## GePbN2O [Cm]
r2SCAN results
Pb-site bond length averaged over the 4 nearest neighbours: 2.121 angstrom

## monoclinic PbP [C2/m, #12]
r2SCAN+rVV10 results
Pb-site bond length averaged over the 4 nearest neighbours: 3.202 angstrom

## CdPb3SSeTe2 [Cm]
r2SCAN results
Pb-site bond length averaged over the 4 nearest neighbours: 3.080 angstrom

## monoclinic Pb2Si3 [C2/m, #12]
r2SCAN results
Pb-site bond length averaged over the 4 nearest neighbours: 2.766 angstrom

## monoclinic PbGe [Cm, #8]
PBEsol results
Pb-site bond length averaged over the 4 nearest neighbours: 3.032 angstrom